Calculated properties

amorphous GeSe2, one H2O molecule, at one cell's lowest site, centred 2.98 Å from the nearest atom of the undisturbed glass, closest contact H to Se 2.59 Å, at rest by r2SCAN+rVV10 (remark: a learned potential made the glass) -> highest harmonic eigenfrequency of the guest with the glass immobilised 3760 cm-1, 2nd highest guest harmonic frequency in the frozen-host approximation 3660 cm-1, ω_harm of the guest (3rd highest mode, fixed host) 1590 cm-1, 4th highest harmonic vibrational wavenumber of the guest in the rigid glass 350 cm-1, 5th highest harmonic vibrational wavenumber of the guest in the rigid glass 320 cm-1, 6th highest harmonic vibrational wavenumber of the guest in the rigid glass 240 cm-1
amorphous In2O3 network, one He atom, static structure, most stable location in one simulation box, center-to-nearest-atom distance in undisturbed glass: 2.18 Å, shortest contact: He···O 2.28 Å by r2SCAN+rVV10 (remark: a learned potential made the glass) -> highest harmonic eigenfrequency of the guest with the glass immobilised 490 cm-1, 2nd highest guest harmonic frequency in the frozen-host approximation 400 cm-1, ω_harm of the guest (3rd highest mode, fixed host) 220 cm-1
amorphous Al2O3 network, one triplet O2 molecule, one cell's bottleneck site, center-to-nearest-atom distance 1.27 Å in the unperturbed glass, closest contact pair O/O at 2.14 Å, evaluated at the saddle point by r2SCAN+rVV10 (remark: a learned potential made the glass; bonds of the glass change; the search can miss sites where the gas takes an electron or reacts; for the intact gas, which may also react with the glass; the gas only turns or shifts at the saddle; the gas is partly an ion, which semilocal DFT favours; the barrier is only a lower bound for its path; a lower path may be missing) -> highest harmonic eigenfrequency of the guest with the glass immobilised 1350 cm-1, 2nd highest guest harmonic frequency in the frozen-host approximation 310 cm-1, ω_harm of the guest (3rd highest mode, fixed host) 280 cm-1, 4th highest harmonic vibrational wavenumber of the guest in the rigid glass 270 cm-1, 5th highest harmonic vibrational wavenumber of the guest in the rigid glass 240 cm-1
amorphous GeSe, one N2 molecule, at one cell's lowest site, centred 3.33 Å from the nearest atom of the undisturbed glass, closest contact N to Ge 3.27 Å, at rest by r2SCAN+rVV10 (remark: a learned potential made the glass) -> highest harmonic eigenfrequency of the guest with the glass immobilised 2470 cm-1, 2nd highest guest harmonic frequency in the frozen-host approximation 120 cm-1, ω_harm of the guest (3rd highest mode, fixed host) 100 cm-1, 4th highest harmonic vibrational wavenumber of the guest in the rigid glass 100 cm-1, 5th highest harmonic vibrational wavenumber of the guest in the rigid glass 80 cm-1, 6th highest harmonic vibrational wavenumber of the guest in the rigid glass 50 cm-1